PET-OMat-S (machine-learned potential) run on ZrCo₂Si₂ [I4/mmm, tetragonal] finished: mean atomic volume = 13.6 Å³ per atom